First-principles data

## Hf2 Ru1 Ta1 (space group P4/mmm, tetragonal)
PBEsol results
calculated band-gap energy: 0.0 eV

## ordered PuIn0.5Ga0.5 (space group P4/mmm, tetragonal)
PBEsol+SOC results
magnetic moment: 0.0 μB per atom

## Ba2Zn3 (space group R-3m)
OFR2 results
calculated band-gap energy: 0.0 eV

## Cr1 Se8 Te3 (space group P-3m1, trigonal)
TM results
remark: doubtful: it includes the strain energy of another functional's geometry
heat of formation: -0.1 eV per atom